Simulation summary

[DFT-PBEsol] (100)-oriented As1 Np1 Te1 surface (P4/nmm, No. 129), t_film = 10.1 Å: γ_surf = 1.06 J m-2
[PBEsol+D3] Cu3 Na3 P2 S8 (P1, No. 1) (remark: doubtful: it includes the strain energy of another functional's geometry): ΔHf = -0.68 eV per atom
[DFT-HSE06] Ba2SeTe (P4/mmm), (110) surface, 6.8 Å film: γ_surf = 0.25 J m-2
[DFT-r2SCAN] Fe4Rh5Cu (P4/mmm), (101) surface, 11.7 Å film: average distance from each atom to its closest neighbor = 2.506 angstrom, extent of the slab's atomic coordinates along the surface normal = 10.96 angstrom, smallest interatomic separation = 2.417 angstrom
[r2SCAN-L] Ag2 Co2 Cu3 (C2/m, No. 12) (remark: doubtful: it includes the strain energy of another functional's geometry): ΔHf = 0.25 eV per atom
[v2-sregTM] MoSi2-type Au2Al (I4/mmm): average DOS within approximately ±0.4 eV of the Fermi level = 0.238 states/eV per atom
[PET-OMat-S (machine-learned potential)] Co3 Ti4 (R-3, No. 148), neutral vacant Ti site (Va_{Ti}) (next to 6 Co and 2 Ti), Ti-rich environment, 28 atoms per supercell: E_form = 1.25 eV
[rMS-RPBEl] FeCu4Se4 (I-42m): average DOS within approximately ±0.4 eV of the Fermi level = 0.365 states/eV per atom, spin polarisation of the electronic states near the Fermi level = 49.76 %, largest single-site spin moment (m_max) = 3.235 μB
[DFT-PBEsol] (110)-oriented Au2 Cu1 Sc3 surface (P4/mmm, No. 123), t_film = 9.4 Å: γ_surf = 1.31 J m-2
[DFT-PBEsol] Hf1 N4 Ti2 Zr1 (R-3m, No. 166): average DOS within approximately ±0.2 eV of the Fermi level = 0.380 states/eV per atom
[DFT-HSE06] (110)-oriented Ag1 Pd2 V1 surface (P4/mmm, No. 123), t_film = 5.9 Å (remark: doubtful: it includes the strain energy of another functional's geometry): γ_surf = 1.48 J m-2
[DFT-PBEsol] (10-10)-oriented Ba2 In1 Pt4 Sn1 surface (P-3m1, No. 164), t_film = 4.0 Å: γ_surf = 1.09 J m-2
[MACE-MPA-0 (machine-learned potential)] Mg2 Ni1 O3 (P-3m1, No. 164): cell volume per atom = 9.7 Å^3/atom
[DFT-PBEsol] Ga1 O1 Sr3 (Pm-3m, No. 221): cell volume per atom = 26.0 Å^3/atom
[optB86b-vdW] (11-20)-oriented Ni1 Pd1 Sn2 surface (P-3m1, No. 164), t_film = 8.0 Å (remark: doubtful: it includes the strain energy of another functional's geometry): γ_surf = 1.35 J m-2
[DFT-r2SCAN] (100)-oriented Ba1 Co1 Mn1 P2 surface (I-4m2, No. 119), t_film = 5.7 Å (remark: doubtful): workfunction = 3.40 eV